- Ga1 Mn2 Si1 (space group No. 123): r2SCAN (remark: doubtful) bulk modulus B0 141 GPa